DFT results

| Crystal | Space group | Case | Functional | Result |
|---|---|---|---|---|
| La3BiO6 | P21/c, #14 | temperature: 300 | r²SCAN | lattice thermal conductivity in its best direction at 300 K by the Boltzmann equation in r2SCAN 1.71 W/(m K); mean lattice thermal conductivity with one isotope of each element at 300 K by the Boltzmann equation in r2SCAN 1.64 W/(m K); share of the heat-carrying phonons' scattering that is by four-phonon collisions at 300 K by the Boltzmann equation in r2SCAN 11.3 %; free path beyond which half of the heat is carried at 300 K by the Boltzmann equation in r2SCAN 24.8 nm; lattice thermal conductivity along a at 300 K by the Boltzmann equation in r2SCAN 1.69 W/(m K); lattice thermal conductivity along b at 300 K by the Boltzmann equation in r2SCAN 1.71 W/(m K) |
| Mg2GeSiN4 | Pc | temperature: 300 | r²SCAN | lattice thermal conductivity in its best direction at 300 K by the Boltzmann equation in r2SCAN 58.57 W/(m K); mean lattice thermal conductivity with one isotope of each element at 300 K by the Boltzmann equation in r2SCAN 59.90 W/(m K); share of the heat-carrying phonons' scattering that is by four-phonon collisions at 300 K by the Boltzmann equation in r2SCAN 1.7 %; free path beyond which half of the heat is carried at 300 K by the Boltzmann equation in r2SCAN 274.1 nm; lattice thermal conductivity along a at 300 K by the Boltzmann equation in r2SCAN 57.67 W/(m K); lattice thermal conductivity along b at 300 K by the Boltzmann equation in r2SCAN 51.75 W/(m K) |
| chalcopyrite ZnSiN2 | - | temperature: 300 | r²SCAN | lattice thermal conductivity in its best direction at 300 K by the Boltzmann equation in r2SCAN 57.87 W/(m K); mean lattice thermal conductivity with one isotope of each element at 300 K by the Boltzmann equation in r2SCAN 56.66 W/(m K); share of the heat-carrying phonons' scattering that is by four-phonon collisions at 300 K by the Boltzmann equation in r2SCAN 3.7 %; free path beyond which half of the heat is carried at 300 K by the Boltzmann equation in r2SCAN 635.5 nm; lattice thermal conductivity along a at 300 K by the Boltzmann equation in r2SCAN 52.26 W/(m K); lattice thermal conductivity along b at 300 K by the Boltzmann equation in r2SCAN 52.26 W/(m K) |
| BeGeP2 | I-42d, #122 | - | r²SCAN | lattice thermal conductivity in its best direction at 300 K by the Boltzmann equation in r2SCAN 69.89 W/(m K) |
| SrIn2As2 | P2/m, #10 | - | r²SCAN | lattice thermal conductivity in its best direction at 300 K by the Boltzmann equation in r2SCAN 3.63 W/(m K) |
| ZnIn2GeAs4 | I-42m, #121 | - | r²SCAN+rVV10 | lattice thermal conductivity in its best direction at 300 K by the Boltzmann equation in r2SCAN 13.49 W/(m K) |
| Na2CN2 | C2/m | - | r²SCAN | lattice thermal conductivity in its best direction at 300 K by the Boltzmann equation in r2SCAN 6.28 W/(m K) |
| Ca2SnO4 | Pbam | temperature: 300, grain: 20 | r²SCAN | lattice thermal conductivity in its best direction at 300 K by the Boltzmann equation in r2SCAN 17.01 W/(m K); mean lattice thermal conductivity with one isotope of each element at 300 K by the Boltzmann equation in r2SCAN 11.64 W/(m K); share of the heat-carrying phonons' scattering that is by four-phonon collisions at 300 K by the Boltzmann equation in r2SCAN 5.3 %; free path beyond which half of the heat is carried at 300 K by the Boltzmann equation in r2SCAN 33.5 nm; lattice thermal conductivity along a at 300 K by the Boltzmann equation in r2SCAN 8.70 W/(m K); lattice thermal conductivity along b at 300 K by the Boltzmann equation in r2SCAN 8.64 W/(m K) |
| Sc2TeS2 | Immm, #71 | - | r²SCAN+rVV10 | lattice thermal conductivity in its best direction at 300 K by the Boltzmann equation in r2SCAN 8.27 W/(m K) |
| KPt2Se3 | R-3m | - | r²SCAN | lattice thermal conductivity in its best direction at 300 K by the Boltzmann equation in r2SCAN 4.04 W/(m K) |
| BiInTe | Pnma, #62 | - | r²SCAN | lattice thermal conductivity in its best direction at 300 K by the Boltzmann equation in r2SCAN 4.40 W/(m K); rise in the lattice thermal conductivity in r2SCAN at 300 K with one isotope of each element 0.57 % |
| AgZn2InS4 | I-42m, #121 | - | r²SCAN | lattice thermal conductivity in its best direction at 300 K by the Boltzmann equation in r2SCAN 3.60 W/(m K) |